Task: estimate the LAK on r2SCAN geometries result for an In atom (bonded to 5 O and 1 H; to 6 O without the defect; 1.98 Å from the defect) at an O vacancy holding two H (charge 0; as two H on metals; the missing O was bonded to 2 In and 1 Ga; nearest metals Ga at 1.9 Å, In at 2.0 Å, In at 2.5 Å, Zn at 3.1 Å and Ga at 3.4 Å) in InGaZnO₄ (amorphous, quench rate = 3 K/ps) (remark: such values missed their lab check, which had only other elements; a learned potential made the glass).
Answer: quadrupole coupling constant C_Q of ¹¹⁵In -147 MHz